First-principles data

| crystal | space group | case | theory | softest optical mode frequency at q = 0 (negative if unstable) [cm-1] |
|---|---|---|---|---|
| PbInAsSe | R3m, rhombohedral | - | PBEsol | 14.86 |
| InB2P2Sb | P3m1, trigonal | - | PET-OMAD-S (machine-learned potential) | 74.38 |
| CoPt2PdSi4 | Pm, monoclinic | - | SevenNet-l3i5 (machine-learned potential) | 32.02 |
| KSnTa2O6 | Fm-3m | - | MACE-MPA-0 (machine-learned potential) | -74.63 |
| ScB4N5 | I-4, tetragonal | - | SevenNet-l3i5 (machine-learned potential) | 283.6 |
| Mg2CuFeO3Se | P4/nmm, tetragonal | - | PET-OMat-S (machine-learned potential) | -242.0 |
| LaLuO3 | R-3c | - | PBEsol | -118.4 |
| germanium carbide | R3m, rhombohedral | fixed SiC cell | PBEsol | 20.78 |
| Ir2Pt2Ni3Al7 | P4/mmm, tetragonal | - | PBEsol | 44.07 |
| Ba6SnO8 | Fm-3m, cubic | - | rigid-ion Morse (force field) | 55.55 |
| Cr2Ru5Rh5 | P4mm, tetragonal | P4mm-ordered, unlike-pair fraction 62% | SevenNet-0 (machine-learned potential) | -136.8 |
| Ga8Bi4As3Sb | P3m1, trigonal | - | PET-OMAD-S (machine-learned potential) | 16.02 |
| Ni7Ag4 | C2/m | - | SevenNet-l3i5 (machine-learned potential) | 49.52 |
| Sr2ZrAu3Sb4 | P-4m2, tetragonal | - | PBEsol | 22.73 |
| NaCd2InS4 | I-42m, tetragonal | - | PET-MAD-S 1.6+D3(BJ) (machine-learned potential) | 60.60 |
| CsLaTi2O6 | P4/mmm, tetragonal | - | SevenNet-0 (machine-learned potential) | -257.0 |